First-principles data

HISS predicts that V_O near the a-Al2O3/1L-WSe2 interface (at a depth of 4.3 Å in amorphous Al2O3 from interface 2, 3-fold coordinated by Al) (remark: one site in one model; one charge is only metastable; includes a wider rearrangement of the stack; the defect moves or rebonds away from this site; not converged with the cell's size; a lower structure may be missing; the same calculation in HSE06 missed its lab check) has a transition level above valence band of monolayer WSe2 (+2/+1) of 3.31 eV and a transition level above valence band of monolayer WSe2 (+2/0) of 2.36 eV.